Computed values

RbK2TlBr4 (P2/m) (+3.6% biaxial strain in the (001) plane) was studied in r2SCAN, where its longest distance from Rb to its first shell of neighbours equals 3.438 Å and its strain normal to the (001) plane equals -4.540 %. Rb2AuCuSe2 (C2/m) (-2% uniaxial strain along [001]) was studied in r2SCAN, where its longest distance from Rb to its first shell of neighbours equals 3.692 Å and its mean transverse strain equals 0.557 %. RbCa2Cl5 (Immm) (at 4.5 GPa) was studied in r2SCAN, where its longest distance from Rb to its first shell of neighbours equals 3.412 Å and its change in volume equals -11.42 %. RbAg2AuS2 (C2/m) (+1.6% biaxial strain in the (010) plane) was studied in r2SCAN, where its longest distance from Rb to its first shell of neighbours equals 4.219 Å. Within r2SCAN, Rb2H2Te (C2/c) (-0.8% biaxial strain in the (100) plane) is found to have a longest distance from Rb to its first shell of neighbours of 4.405 Å. Within r2SCAN, RbLi2BiBr3Cl3 (P1) (-1% biaxial strain in the (100) plane) is found to have a longest distance from Rb to its first shell of neighbours of 3.557 Å and a strain normal to the (100) plane of 0.767 %.